{"compound": "Al3 As2 P1", "space_group": "I-4m2", "system": "+1.6% isotropic strain within the (110) plane", "method": "r2SCAN meta-GGA", "volume [Å³/atom]": 22.4}
{"compound": "ordered Ge0.625Si0.375", "space_group": "R3m", "system": "ε = +2.4% along [11-20], all other strain components zero", "method": "HSEsol", "calculated smallest direct gap [eV]": 1.051, "energy relative to the unstrained cell [meV/atom]": 6.617, "uniaxial stress, positive in tension [GPa]": 4.052}
{"compound": "Ca2 La1 Se6 Ta1", "space_group": "R-3", "method": "optB86b-vdW", "hole mass (harmonic mean over directions) [m_e]": 0.314}
{"compound": "Be1 F2", "space_group": "I-42d", "method": "RPA@r2SCAN", "formation energy [eV/atom]": -3.47, "lab value": "Be1 F2 (phase not stated): formation enthalpy -1026.8 kJ/mol (298 K)"}
{"compound": "O7 Sr2 Ta2", "space_group": "Cmcm", "system": "applied [100]–[001] shear of +1.12%", "method": "r2SCAN meta-GGA", "remark": "without LO-TO splitting", "highest zone-center phonon [cm-1]": 878}
{"compound": "P1 Ru2 Si1 Y1", "space_group": "I4mm", "method": "r2SCAN meta-GGA", "remark": "without LO-TO splitting", "highest zone-center phonon [cm-1]": 416}
{"compound": "Hf1 Li1 N1 O1", "space_group": "Pmmn", "method": "SCAN+rVV10", "remark": "doubtful", "hole mass (harmonic mean over directions) [m_e]": 0.417}
{"compound": "ordered Si0.5Sn0.5", "space_group": "I213", "method": "r2SCAN meta-GGA", "volume [Å³/atom]": 24.6}
{"compound": "P2 Sc1 Ta1", "space_group": "R-3m", "method": "TM", "volume [Å³/atom]": 16.8}
{"compound": "Na1 Sb1 Sr1", "space_group": "F-43m", "method": "PET-OMAD-S (machine-learned potential)", "volume [Å³/atom]": 36.0}
{"compound": "Ag3 Pt2", "space_group": "R-3m", "method": "HISS", "density of states within about 0.2 eV of the Fermi level [states/eV per atom]": 0.295}
{"compound": "Ag1 Al1 Hg2 S2 Se2", "space_group": "Cm", "method": "r2SCAN meta-GGA", "lowest optical phonon at the zone centre (negative if imaginary) [cm⁻¹]": 20.02}